{"formula": "Cu2HgSiSeS3", "sg": "Cm", "case": "(110) surface, ending in half a plane of Hg over S, from the bulk band edges", "xc": "r2SCAN meta-GGA", "electron affinity [eV]": 4.46}
{"formula": "Cu2MgS2Se2Si", "sg": "C2, No. 5", "case": "(001) facet, top layer a half layer of Mg, then Se, from the bulk band edges", "xc": "r2SCAN meta-GGA", "electron affinity [eV]": 3.33}